Calculated properties

Compound & Symmetry & Case & Functional & Result \\
\hline
c-In2O3 & - & magnesium atom occupying an indium lattice site adjacent to a nitrogen atom occupying an oxygen lattice site (Mg_In–N_O), charge +2, spin 1, on the In site with 6 O at a mean 2.19 Å, about C1 symmetry, nucleus: In with 5 O at 2.10 to 2.18 Å and 1 N at 2.51 Å, 2.51 Å from the atom with the most spin & HSE06 hybrid DFT & ¹¹⁵In nuclear quadrupole coupling constant 200 MHz; ηQ 0.26; spin density integrated over the atom's Voronoi cell 0.018 electrons; Np↑ − Np↓ in the atom's PAW sphere 0.006 electrons; d contribution to the site's PAW-sphere spin magnetisation 0.009 electrons \\
monoclinic HfO2 & P21/c & In on Hf's site next to Nb on Hf's site, charge +1, spin 1/2, about C1 symmetry, nucleus: In with 7 O at 2.09 to 2.34 Å, part of the defect, 2.21 Å from the atom with the most spin & r2SCAN on HSE06 geometries & ¹¹⁵In nuclear quadrupole coupling constant 101 MHz; spin density integrated over the atom's Voronoi cell -0.004 electrons \\